Simulation summary

With HSEsol, we obtain for a GaY₃Se₂(010) slab (Immm) (14.4 Å film) an average DOS within approximately ±0.2 eV of the Fermi level of 0.197 states/eV per atom.

Calculations on an InBa(010) slab (Cmcm) (18.7 Å film) with SG4 (remark: doubtful) yield an average DOS within approximately ±0.2 eV of the Fermi level of 0.475 states/eV per atom.

With SOGGA, we obtain for a Sn₂Nb(001) slab (I4/mmm) (18.5 Å film) an average DOS within approximately ±0.2 eV of the Fermi level of 0.481 states/eV per atom.

With HSE12, we obtain for the (110) surface of Mg2Zn3Al2 (C2/m) (11.1 Å film) an average DOS within approximately ±0.2 eV of the Fermi level of 0.282 states/eV per atom.

With DFT (r2SCAN), we obtain for a NiNb₄As(101) slab (P4/mcc) (5.8 Å film) an average DOS within approximately ±0.2 eV of the Fermi level of 1.033 states/eV per atom.

Calculations on a Ti₂YS₄I(101) slab (P4/mmm) (12.4 Å film) with DFT (PBEsol) yield an average DOS within approximately ±0.2 eV of the Fermi level of 0.493 states/eV per atom.

With DFT (LDA), we obtain for an AuPt₂Hf(110) slab (P4/mmm) (4.9 Å film) (remark: doubtful) an average DOS within approximately ±0.2 eV of the Fermi level of 0.384 states/eV per atom.

Calculations on the (100) surface of Ta4Ga2N (Pbam) (10.8 Å film) with DFT (PBEsol) yield an average DOS within approximately ±0.2 eV of the Fermi level of 0.641 states/eV per atom.

Calculations on the (110) surface of ε-Ti2N (P42/mnm) (6.9 Å film) with BEEF-vdW yield an average DOS within approximately ±0.2 eV of the Fermi level of 0.897 states/eV per atom.

With hybrid DFT (HSE06), we obtain for a (100) thin film of Al₃Ag₄ (about 11 Å thick ({211} on the underlying cubic axes), with Cu for the outermost Ag) an average DOS within approximately ±0.2 eV of the Fermi level of 0.329 states/eV per atom.

Calculations on a PdLaGeP(100) slab (P4/nmm) (12.5 Å film) with DFT (r2SCAN) yield an average DOS within approximately ±0.2 eV of the Fermi level of 0.470 states/eV per atom.

Calculations on Rb₃O₄F (I4/mmm) with OFR2 yield an average DOS within approximately ±0.2 eV of the Fermi level of 1.448 states/eV per atom.

With hybrid DFT (HSE06), we obtain for a CuAuPtTi(100) slab (I-4m2) (11.7 Å film) (remark: doubtful) an average DOS within approximately ±0.2 eV of the Fermi level of 0.465 states/eV per atom.

Calculations on an IrGe₂(110) slab (Fm-3m) (12.5 Å film) with hybrid DFT (HSE06) (remark: doubtful) yield an average DOS within approximately ±0.2 eV of the Fermi level of 0.267 states/eV per atom.

Calculations on a two-dimensional structure of ReTa₂S₅Se (Cm) (1 layer) with rVV10 yield an average DOS within approximately ±0.2 eV of the Fermi level of 0.457 states/eV per atom.

Calculations on a RuMn₅Nb₆(001) slab (Immm) (12.9 Å film) with DFT (r2SCAN) yield an average DOS within approximately ±0.2 eV of the Fermi level of 0.624 states/eV per atom.